Simulation summary

SrMnZrN3 in P2_1/m
functional: PBEsol
formation energy per atom: -1.09 eV atom⁻¹

Co2Pt in I4/mmm
functional: r2SCAN
formation energy per atom: -0.08 eV atom⁻¹

NbRu3 in I4/mmm
functional: r2SCAN+SOC
remark: doubtful: it includes the strain energy of another functional's geometry
formation energy per atom: -0.09 eV atom⁻¹

MoWCl6Br2 in Imm2
functional: optB86b-vdW
remark: doubtful: it includes the strain energy of another functional's geometry
formation energy per atom: -1.02 eV atom⁻¹

Ti6Al3C2N in P6322
functional: r2SCAN
formation energy per atom: -1.00 eV atom⁻¹

β-molybdenum disilicide
functional: MACE-MPA-0 (machine-learned potential)
formation energy per atom: -0.48 eV atom⁻¹
expt.: MoSi2 (I4/mmm): formation enthalpy -31.48 kcal/mol (298 K)

Zr4Pt2NiPd in Pm
functional: r2SCAN
formation energy per atom: -0.89 eV atom⁻¹

K4Mg4As2BiSb in I4mm
functional: PET-OMat-S (machine-learned potential)
formation energy per atom: -0.58 eV atom⁻¹